First-principles data

Compound; Space group; Case; Functional; Remark; Result
NH2/NH-terminated amorphous Si3N4 (4.3 NH2/nm², 4.3 NH/nm²); -; reaction N-H* + SiCl4 → N-SiCl3* + HCl, 1.16 nm² surface unit cell, gas-phase pressure of 10 Pa; transition-state theory on r2SCAN+rVV10; "this method missed its lab check on sticking probabilities; includes a surface proton's move; its edge-sharing tetrahedra may be unusually reactive; one patch of a glass that a learned potential made; the slab has a lower form"; "Arrhenius activation energy of the reaction from the adsorbed state (250 °C) 0.66 eV; log10 of the prefactor of the reaction from the adsorbed state in s⁻¹ (250 °C) 13.0; log10 of the rate constant of the reaction from the adsorbed state in s⁻¹ (250 °C) 6.7"
beta-gallia; C2/m; antimony atom occupying a gallium lattice site, octahedral Ga site, neutral charge state, defect concentration 1 × 10²⁰ cm⁻³, directionally averaged; HSE06 (partly with r2SCAN force constants) + T-matrix and Boltzmann transport; "the same calculation in r2SCAN missed its lab check; probably a little high, from the phonon mesh"; "reduction of the lattice thermal conductivity at 300 K 23 %; added thermal resistivity at 300 K 18 m K/kW"
vapor-phase elimination of atomic N from N2H to give NH; -; parent molecule: diazenyl radical; ωB97M-V//ωB97X-D3(BJ); "not checked against measurements; the neutral has a lower form"; bond dissociation energy at 0 K 6.06 eV
α-cristobalite SiO2(101) with 4.9 single silanols per nm²; -; "band of the bend of CH bonded to two C and Hf (mixed with the C-C stretch of CH bonded to two C and Hf; the highest in wavenumber of 6 such; 2 modes per cell) at the reacting site after the step O-H* + HfCp(NMe2)3 → O-Hf(C5H5)(NMe2)2* + HNMe2, 1.6 nm² cell"; rev-vdW-DF2; "not checked against measurements; the product may have lower forms"; infrared intensity (per cell, field normal to the surface) 3.1 km/mol